DFT results

Q: What does MACE-MPA-0 (machine-learned potential) give for monoclinic AlGa$_2$InO$_6$ [Cm, no. 8] (+1.5% (001) biaxial strain)?
A: The atomic volume is 11.8 Å³ per atom.